We ran r²SCAN+rVV10 on the band of the Al-O stretch of OH bonded to two Al (mixed with the bend of OH bonded to two Al; one mode per cell) at the reacting site after the step O-H* + SiPh(OMe)3 → O-SiPh(OMe)2* + MeOH on hydroxylated α-Al$_{2}$O$_{3}$(0001) surface with 15.3 bridging OH groups per nm² (simulation cell of 1.4 nm²) (remark: the product may have lower forms) and found that its mean length of the stretching bonds is 1.806 Å and its Cartesian force constant between the bond's two atoms (along the bond) is 11.5 eV/Å².

We ran rev-vdW-DF2 on the band of the Si-Cl stretch of Cl bonded to Si (one mode per cell) at the reacting site after the step MoO2Cl2 → MoO2Cl* + Cl* on p(2×2) asymmetric-dimer phase of bare Si(100) (simulation cell of 1.2 nm²) (remark: the product may have lower forms) and found that its mean length of the stretching bonds is 2.091 Å.

When the band of the antisymmetric Ir-C stretch of CH bonded to two C and Ir (mixed with the skeletal bend at CH bonded to two C and Ir; one mode per cell) at the reacting site after the step O-H* + Ir(MeCp)(chd) → O-Ir(chd)* + MeCpH (chd = 1,3-cyclohexadiene) on α-cristobalite SiO2(101) with 4.9 single silanols per nm² (1.6 nm² cell) is calculated with r²SCAN+rVV10 (remark: the product may have lower forms), the mean length of the stretching bonds is 2.079 Å, the Cartesian force constant between the bond's two atoms (along the bond) is 9.5 eV/Å² and the share of the named motion in the band is 66 %.

When the band of the Al-O stretch of OH bonded to Al and In (one mode per cell) at the reacting site before the step O-H* + O-AlCl2* → (O)2AlCl* + HCl (earlier: AlCl3 monomer binds at O-H and loses Cl as HCl) on amorphous InGaZnO4 with 6.9 OH per nm² (1.2 nm² cell) is calculated with rev-vdW-DF2 (remark: one small patch, and a learned potential made the glass; other bonds also changed, which the equation doesn't show), the mean length of the stretching bonds is 1.801 Å.

We ran rev-vdW-DF2 on the band of the symmetric Ru-O stretch of O bonded to three Ru and Ti (the lower in wavenumber of 2 such; one mode per cell) at the reacting site after the step TiCl4 → TiCl3* + Cl* on Ru(0001) + 1/4 ML O (hcp hollows, 2×2) (simulation cell of 1.0 nm²) (remark: the product may have lower forms) and found that its mean length of the stretching bonds is 2.194 Å.

We ran rev-vdW-DF2 on the band of the symmetric C-H stretch of CH3 bonded to C (the lower in wavenumber of 2 such; one mode per cell) at the reacting site before the step ZnEt* → Zn* + Et* (earlier: ZnEt2 dissociates at its bond to Et) on clean Ir(111) surface (simulation cell of 1.0 nm²) and found that its mean length of the stretching bonds is 1.108 Å.

We ran DFT (PBEsol) on the band of the Si-N stretch of NH2 bonded to Si (the higher in wavenumber of 2 such; 2 modes per cell) at the reacting site after the step N-H* + Hf(NEtMe)4 → N-Hf(NEtMe)3* + HNEtMe on β-Si$_{3}$N$_{4}$(0001) (NH$_{2}$: 6.0 nm⁻², NH: 6.0 nm⁻²) (simulation cell of 1.5 nm²) (remark: the product may have lower forms) and found that its mean length of the stretching bonds is 1.723 Å.

We ran r²SCAN+rVV10 on the band of the antisymmetric Hf-O stretch of O bonded to three Hf and Mo (mixed with the Hf-O stretch of O bonded to Hf and Mo; Mo-O stretch of O bonded to three Hf and Mo; one mode per cell) at the reacting site before the step O-MoO2Cl* + H2O → O-MoO2(OH)* + HCl (earlier: MoO2Cl2 binds at O-H and loses Cl as HCl) on hydroxyl-terminated monoclinic HfO$_{2}$(-111) with 2.3 terminal and 2.3 bridged OH per nm² (simulation cell of 1.3 nm²) and found that its mean length of the stretching bonds is 2.172 Å and its Cartesian force constant between the bond's two atoms (along the bond) is 3.6 eV/Å².